Cd10SSeTe8 (C2/m, #12) by r²SCAN (remark: doubtful: it includes the strain energy of another functional's geometry) => formation energy -0.41 eV/atom
Ru3Ag2Co7 (P3m1) by PET-OMat-S (machine-learned potential) => formation energy 0.22 eV/atom
Hf2V3Fe (R-3m, #166) by RPA@r2SCAN => formation energy -0.17 eV/atom
Re2AlGaSi2 (I-4m2, #119) by LDA (remark: doubtful: it includes the strain energy of another functional's geometry) => formation energy -0.43 eV/atom
Ba2Ag6In (P-3m1, #164) by GGA-PBEsol => formation energy -0.18 eV/atom
Ti3NbSi2 (Cmmm, #65) by r²SCAN => formation energy -0.71 eV/atom
C26H10N4O4 (P-1, #2) by HSE06+D3(BJ) (remark: doubtful: it includes the strain energy of another functional's geometry) => formation energy 0.08 eV/atom
La2FeO4 (I4/mmm, #139) by RPA@r2SCAN (remark: doubtful: it includes the strain energy of another functional's geometry) => formation energy -2.87 eV/atom
CrV2NbN4 (R3m, #160) by r²SCAN => formation energy -1.05 eV/atom
MgSc2CSn (P4/mmm, #123) by BEEF-vdW => formation energy -0.57 eV/atom
Ti2Pd2GeSi (Pmc21, #26) by PET-OMat-S (machine-learned potential) => formation energy -0.77 eV/atom
Cs4TlSb3 (Pmm2, #25) by PET-MAD-S 1.6 (machine-learned potential) => formation energy -0.54 eV/atom
SrTlB2O6 (R-3, #148) by GGA-PBEsol => formation energy -2.02 eV/atom
TaCo2Al3 (P4/mmm) by HSE (remark: doubtful: it includes the strain energy of another functional's geometry) => formation energy -0.41 eV/atom
Ta6W5Ru (Immm) by r2SCAN+rVV10 => formation energy -0.19 eV/atom
SnBr2 (Pnma, #62) by PET-MAD-S 1.6 (machine-learned potential) (remark: doubtful: it includes the strain energy of another functional's geometry) => formation energy -0.95 eV/atom [experiment: formation enthalpy -63.6 kcal/mol (single crystal, 298 K)]
V3MnAl2C2 (P3m1, #156) by PET-OMat-S (machine-learned potential) => formation energy -0.47 eV/atom
Ru2Rh2Co (R3m, #160) by GGA-PBEsol => formation energy 0.09 eV/atom
SrIr2B2 (Fddd, #70) by PET-OMat-S (machine-learned potential) => formation energy -0.59 eV/atom
Mn2Ru4SiGe (P4/mmm, #123) by MS0 (remark: doubtful: it includes the strain energy of another functional's geometry) => formation energy -0.47 eV/atom
C7H6BrN3O4S2 (P1, #1) by rVV10 (remark: doubtful: the cell isn't fully relaxed) => formation energy -0.33 eV/atom
PbZn5S4Te2 (R3, #146) by PBEsol+D3(BJ) => formation energy -0.58 eV/atom
Ba3MgTa2O9 (P-3m1) by MACE-MPA-0 (machine-learned potential) => formation energy -3.16 eV/atom
Ag8Al3Ga3 (Pm, #6), 67% unlike-species pairs, Pm ordering by r2SCAN+D4+SOC (remark: doubtful: it includes the strain energy of another functional's geometry) => formation energy 0.00 eV/atom
Ti4AlPbC2 (P-6m2, #187) by rVV10 => formation energy -0.60 eV/atom
CsIF2 (P63/mmc) by r²SCAN => formation energy -2.09 eV/atom
Ge2Zn2STe3 (P4/mmm) by SevenNet-0 (machine-learned potential) => formation energy -0.17 eV/atom
CaCuFeGe2 (I-4m2) by PET-OMat-S (machine-learned potential) (remark: not the ground state) => formation energy -0.32 eV/atom
Hf2MoSe3Te3 (P3m1, #156) by rev-vdW-DF2 => formation energy -0.82 eV/atom
C5H8BrIN2OS (P-1, #2) by r2SCAN+D3(BJ) => formation energy -0.33 eV/atom
V5Ga2C3 (R-3m) by GGA-PBEsol => formation energy -0.60 eV/atom
Sc2AgGa2 (P4/mbm, #127) by HSE => formation energy -0.57 eV/atom